[HSE06 on r2SCAN geometries] low-density a-InGaZnO₄ model with ρ = 5.24 g·cm⁻³, O atom (bonded to 3 In and 1 Zn at 2.06 to 2.27 Å), pristine structure from quench run 5 (remark: such values missed their lab check; a learned potential made the glass): ¹⁷O quadrupole coupling C_Q (eQV_zz/h) = 3.89 MHz
[r2SCAN] α-germanium, interstitial He diffusion, path: the lowest for long-range travel, charge 0 (remark: this method missed its lab check): migration barrier at a hydrostatic volumetric strain of -1.5% = 0.636 eV, migration barrier at a hydrostatic volumetric strain of +1.5% = 0.600 eV, diffusion barrier with -2% equibiaxial strain applied in the (001) plane (most favourable orientation) = 0.645 eV, diffusion barrier with +2% equibiaxial strain applied in the (001) plane (most favourable orientation) = 0.584 eV, activation energy for migration in the most favorable orientation, uniaxially stressed along [110] to -1% strain = 0.607 eV, activation energy for migration in the most favorable orientation, uniaxially stressed along [110] to +1% strain = 0.593 eV
[r2SCAN+rVV10] SrTiO₃ (amorphous), reaction Sr-O + H2O → Sr-OH + H-O of one molecule with one Sr-O bond, at one 2.41 Å bond picked for a low product, with the attacked Sr bonded to 7 O, and the leaving O to 1 Ti and 3 Sr at angles of 98°, 112° and 116° to the bond, before the molecule comes (remark: a learned potential made the glass): net Bader charge of the strontium atom under attack = 1.63 e, leaving O Bader charge = -1.29 e
[ωB97X-D3(BJ)] gaseous Si(SiCl3)Cl⁺, doublet, cation of: chloro(trichlorosilyl)silicon: R_Si–Si = 2.458 Å, Si–Cl interatomic distance (central atom to ligand) = 1.976 Å, Cl-Si-Si angle (at the central atom) = 109 degrees
[PBEsol on rescaled r2SCAN geometries] Sc-Al compound ScAl in No. 221, V_Al–F complex, F coordinated by 1 Al and 4 Sc, vacancy formation energy included, F referenced to F₂ gas and removed Al to elemental Al (remark: not checked against measurements): dissolution energy neglecting zero-point vibrations = -2.66 eV, dissolution energy with r2SCAN zero-point correction = -2.64 eV
[transition-state theory with Eckart tunneling on PW6B95-D3(BJ)//ωB97X-D3(BJ)] gas-phase abstraction Pt(CH3)3Cp + H → Pt(CH2)(CH3)2Cp + H2 (remark: not checked against measurements): common logarithm of the high-pressure limiting rate coefficient in cm³ molecule⁻¹ s⁻¹ at 100 °C = -14.1, common logarithm of the high-pressure limiting rate coefficient in cm³ molecule⁻¹ s⁻¹ at 200 °C = -13.5, common logarithm of the high-pressure limiting rate coefficient in cm³ molecule⁻¹ s⁻¹ at 300 °C = -13.1, common logarithm of the high-pressure limiting rate coefficient in cm³ molecule⁻¹ s⁻¹ at 400 °C = -12.8
[r2SCAN+rVV10//rev-vdW-DF2] fragmentation of adsorbed Ta(CH₃O)₅ into Ta(CH₃O)₄ and CH₃O adspecies on Al-terminated Al₃Ta(110) (remark: the same calculation in rev-vdW-DF2 missed its lab check; no saddle, as the path falls straight to the products): proposed-path barrier height above the adsorbed initial state = 0.47 eV, barrier along the proposed path, relative to the gas-phase reactant = -3.32 eV
[r2SCAN+rVV10] one Ga adatom on unsupported monolayer graphene bearing a divacancy in the 555-777 configuration (remark: not checked against measurements): Eb for penetration through the sheet, from the landing site = 5.22 eV
[PBEsol (partly with r2SCAN force constants) + T-matrix and Boltzmann transport] zincblende gallium antimonide in No. 216, Te substituting for Sb, charge state +1, free-carrier scattering neglected (remark: the same calculation in r2SCAN missed its lab check on dopants that give free carriers; the defect's scattering is probably a little low; the host's gap nearly or wholly closes in this functional): concentration of defects at which the phonon thermal conductivity at room temperature falls by 10% = 8.3e+19 per cm³
[r2SCAN] P42/nmc-phase HfO₂ whose cation sites are 6.25% Al and whose O sites are 1.56% vacant, the vacancies compensating the dopant, polar-phase (001) in-plane lattice, ε∥ = 0%, this phase in its lowest-energy epitaxial orientation, single quasirandom Hf₃₀Al₂O₆₃ supercell (remark: the same calculation in r2SCAN+rVV10 missed its lab check; the tetragonal cell is distorted, and is tetragonal only on average): ΔE vs. polar Pca21 film = 24.3 meV per formula unit
[B2GP-PLYP-D3(BJ)//ωB97X-D3(BJ)] the gas-phase ion-pair formation e⁻ + GaMe2Ph → GaMePh⁺ + CH3⁻ + e⁻ (remark: not checked against measurements): Eth (thermochemical, 0 K) = 9.04 eV
[B2GP-PLYP-D3(BJ)//ωB97X-D3(BJ)] capture of a free electron by vapor-phase Ir(NH₂)₂ with dissociation to Ir(NH₂)⁻ + NH₂ (remark: not checked against measurements; spin-contaminated): Eth (thermochemical, 0 K) = 2.77 eV